Computed values

According to r2SCAN, the (02-21) surface of BiMg2TaO6 (space group R3) (remark: perhaps lowered by a distortion) has a surface energy γ of 1.0 J/m2.

According to r2SCAN, trigonal Ni2Cu5Sn4Sb4 (space group P-3m1) has a bulk modulus B0 of 77 GPa.

At the r2SCAN level, trigonal Ni2Si3 (space group P-3m1) shows a magnetic moment of 0.0 μB/atom.

According to r2SCAN+U, orthorhombic GaCrMo2O8 (space group Immm) has a bulk modulus B0 of 240 GPa.

At the PBEsol level, a (001)-oriented surface of monoclinic Ca6NiGe5 (space group P21/m) (no spin) shows a workfunction of 2.5 eV.

According to r2SCAN, orthorhombic Y3Bi5O12 (space group Fmm2) has a V/N of 17 Å³ per atom.

At the r2SCAN level, cubic Sc12AlSe16 (space group I-43m) (face: (1 0 0)) shows a Wulff-averaged surface energy of 0.46 J/m2, a percentage area of the main crystallographic form in the equilibrium habit of 100 %, a flatness of the equilibrium crystal habit of 1, an elongation of the Wulff shape of 1, an ECS sphericity of 0.81 and a formation energy of a 5 nm nanoparticle of -1.767 eV/atom.

According to r2SCAN, orthorhombic LaNi (space group Cmcm) has a magnetic moment of 0.0 μB/atom.

At the r2SCAN level, Cs3P7 (space group Cm) shows an enthalpy of formation of -0.5 eV/atom.

According to r2SCAN, Se8O15 (space group C2) has a bulk modulus B0 of 24 GPa.

At the r2SCAN level, CaZr3ON3 (space group Pm-3m) shows a computed energy band gap of 0.0 eV.

According to r2SCAN, monoclinic Ir (space group C2/m) has a ρ of 21.87 g/cm3, an E_hull (compound itself excluded from the hull) of 73 meV per atom, a crystal binding energy relative to isolated atoms of 7.05 eV/atom and a DOS at EF of 0.90 per eV per atom. In experiments on Ir (Fm-3m), the cohesive energy is 6.94 eV per atom (0 K). In experiments on Ir (fcc, Fm-3m), the density is 22420 kg/m³ (290 K).

At the r2SCAN level, a (100)-oriented surface of monoclinic Eu3GaO (space group P21/m) (remark: perhaps lowered by a distortion) shows a surface energy γ of 0.7 J/m2.

At the r2SCAN+rVV10 level, a (001)-oriented surface of tetragonal LiAlTe2 (space group P-4m2) shows a surface energy γ of 0.5 J/m2.

At the r2SCAN+rVV10 level, orthorhombic Ca2MgTe3 (space group Cmc21) shows a magnetic moment of 0.0 μB/atom.

According to r2SCAN, cubic Sc3Ni2Zn (space group Fd-3m) has a V/N of 17 Å³ per atom.